First-principles data

Calculations on the reaction RuH(PF2)* → Ru(PF2)* + H* on Ru(0001) with r2SCAN+rVV10//rev-vdW-DF2 (remark: this method puts whole depositions too far uphill) yield a surface reaction energy ΔE, each adsorbate in its own cell of 0.01 eV.